Calculated properties

crystal, case, method, remark, C_Q (e²qQ/h) of ⁶⁷Zn [MHz]
amorphous InGaZnO4, "Zn atom (bonded to 4 O; 3.33 Å from the defect) at interstitial H (charge -1; as a hydroxyl; nearest metals Ga at 2.4 Å, Zn at 2.6 Å, In at 2.8 Å, Ga at 3.1 Å and Zn at 3.3 Å)", LAK on r2SCAN geometries, "such values missed their lab check; a learned potential made the glass; metals trap two of the electrons, and in HSE06 such forms are almost never as stable as charge +1; includes a lasting rearrangement of the glass", 28.3